Computed values

formula; symmetry; theory; remark; energy relative to the P21/m phase [meV per atom]
NbNi3; P63/mmc; OFR2; doubtful: it includes the strain energy of another functional's geometry; 12.74
CsKMgPb; Ama2; SCAN; -; 9.31
AuAg; #166; PET-MAD-S 1.6 (machine-learned potential); -; -2.63
CoRhAs2; P-3m1; RPA@r2SCAN; -; 61.10
KHCl2; I4/mcm; HSE06; doubtful: it includes the strain energy of another functional's geometry; -14.01
BaBi2; #227; PBEsol; doubtful; 77.16
La2CoAg; #160; r2SCAN; -; 90.58
AlSBr; #156; r2SCAN+D3(BJ); -; 9.05
SrScAgTe3; #12; PBE0; doubtful: it includes the strain energy of another functional's geometry; 45.66